Calculated properties

GGA-PBE predicts that TiWRu2 (P4/mmm) (-4.5% biaxial strain in the (001) plane) has a volume of 14.3 Å³/atom.